Computed values

Task: estimate the r2SCAN on HSE06 geometries result for the V(O)–Sc(Zr) pair in baddeleyite (ZrO2) (charge +2, spin 1/2, on the O site with 3 Zr at a mean 2.09 Å, about C1 symmetry, nucleus: Sc with 6 O at 2.04 to 2.17 Å, part of the defect, 2.17 Å from the atom with the most spin) (remark: transition-metal guests' couplings missed their lab check).
Answer: isotropic ⁴⁵Sc hyperfine coupling constant A_iso -14.9 MHz and (A∥ − a_iso)/2 for the ⁴⁵Sc nucleus 1.48 MHz